V_O + 2H defect close to the Si4O5N2/Si(001) interface, 4.7 Å into the amorphous Si4O5N2 from interface 1
functional: HSE06
remark: one site in one model; its depth differs with its charge; not checked against measurements
binding energy (positive if bound) relative to 2 separate atoms of interstitial H 4.3 Å into the amorphous Si4O5N2 (Fermi level at mid-gap of Si): 5.04 eV
binding energy (positive if bound) relative to 2 separate atoms of interstitial H 4.3 Å into the amorphous Si4O5N2 (Fermi level at the CBM of Si): 4.27 eV